Calculated properties

hexagonal NiAu2Sn2 [P-6m2] by HSE06 => enthalpy of formation -0.13 eV atom⁻¹
rhombohedral Mg2Cd2HgTe5 [R3m], under 3 GPa pressure by r2SCAN => theoretical E_g (direct) 1.090 eV